DFT results

Within r2SCAN, Pb2Mg2K3Cs (Pm, no. 6) is found to have an a of 7.105 angstrom, a b of 6.631 angstrom, a length of lattice vector c of 7.438 angstrom and a cell angle beta (conventional cell) of 104.1 degrees.